DFT results

- La-doped HfO₂/SiO₂ bilayer on the Si(001) substrate, O atom (bonded to 2 Si at 1.61 to 1.68 Å with an angle of 132°; 1.6 Å from the defect's centre; 0.1 Å into the Si from the Si/SiO2 interface at the channel's lower face) at a Si dangling bond (backed by two Si and one O) (charge +1; 0.9 Å into the Si from the Si/SiO2 interface at the channel's lower face) in a stack: HSE06 (remark: one small model of the interface) ground-state O partial charge from intrinsic atomic orbitals -0.85 e